Simulation summary

compound	symmetry	system	theory	remark	log10 of the vacancies per host atom needed to trap half of the P (100 °C)	log10 of the vacancies per host atom needed to trap half of the P (400 °C)	log10 of the vacancies per host atom needed to trap half of the P (800 °C)
NiSi	Pnma	P bound to the Ni vacancy	r²SCAN	not checked against measurements; the lowest interstitial has a host atom off its site, which may take a high barrier to reach; in the undisturbed crystal it would dissolve less, bind to vacancies much more strongly and perhaps move faster	-26.6	-14.8	-9.3